| Crystal | Space group | System | Method | Result | experimental value |
|---|---|---|---|---|---|
| ordered Si$_{1.5}$Ge$_{0.5}$C | Imm2, orthorhombic | (001) biaxial strain, ε = -1.5% | PET-OMat-S (machine-learned potential) | volume per atom 13.1 Å³ per atom | - |
| Pb$_{3}$SeO$_{6}$ | Cmcm, orthorhombic | pressure: 3 GPa | r2SCAN+rVV10 | average electron effective mass 0.49 m₀ | - |
| TiVW$_{2}$N$_{2}$ | C222$_{1}$, orthorhombic | (001) biaxial strain, ε = -3% | PBEsol | electronic DOS in a window of about ±0.4 eV centered on the Fermi energy 0.421 states/eV per atom | - |
| AgIO$_{3}$ | P6$_{3}$, hexagonal | - | HSE06@PBE | calculated band gap 3.53 eV | AgIO3 (Pca21): band gap 3.4 eV (approximate value) |